SrAuIn₃ (I4mm) by r2SCAN meta-GGA => crystallographic density D_x 7.90 g/cc, decomposition energy (negative if stable) -21 meV per atom, cohesive energy per atom 3.04 eV atom⁻¹, DOS at the Fermi level 0.37 per eV per atom